r2SCANh gives Ba4Fe3TiO12 (space group Cm, no. 8) a calculated bandgap energy of 1.50 eV. r2SCAN+rVV10 predicts that HoIBr2 (space group C2/m, no. 12) has a formation enthalpy of -1.95 eV per atom. r2SCAN+U gives MnB2O4 (space group Pc) a maximum magnetic moment on an individual atom of 4.14 μ_B and a Js of 0.00 T. HSE06 predicts that Cs2CuInCl6 (space group I4/mmm, no. 139) has a calculated minimum direct energy gap of 1.34 eV. HSE06 gives AgAuS (space group Pnma, no. 62) a calculated bandgap energy of 1.38 eV. GGA-PBE predicts that CaMgPH (space group P4/nmm, no. 129) has a net magnetic moment μ of 0.00 μB per atom. r²SCAN gives CuBeP (space group P4/nmm, no. 129) a formation enthalpy of -0.06 eV per atom. r2SCAN+rVV10 gives SrPt2Sb2 (space group P4/nmm) a cell volume per atom of 23.1 Å3/atom. In the lab, Rh2O3 (hexagonal, R-3c) shows a density of 8.2 g/cm³ (298 K). r²SCAN gives corundum-type Rh2O3 (spin-paired calculation) a mass density of 7.97 g/cm^3 and a cohesion energy of 4.77 eV per atom. r2SCAN+rVV10 predicts that KNaTe5 (space group Cmcm, no. 63) has a net magnetic moment μ of 0.00 μB per atom. GGA-PBE gives LiNiAlSi (space group F-43m, no. 216) a net magnetic moment μ of 0.00 μB per atom. r²SCAN gives Ti5Be4Zn (space group P4/mmm) a cell volume per atom of 13.1 Å3/atom. r2SCAN+rVV10 predicts that NeHg2Cl4 (space group I-4, no. 82) has a net magnetic moment μ of 0.00 μB per atom. r²SCAN gives BaSrTiO4 (space group P-1, no. 2) a cell volume per atom of 16.6 Å3/atom. r²SCAN gives Sm2Tc2O6N (space group I4_1md, no. 109) a mass density of 7.23 g/cm^3 and an electronic density of states at the Fermi level N(EF) of 0.074 per eV per atom. r²SCAN gives Sm2AcV3O12 (space group I4_1/amd, no. 141) a mass density of 5.43 g/cm^3 and an energy above the convex hull of competing phases of 16 meV/atom.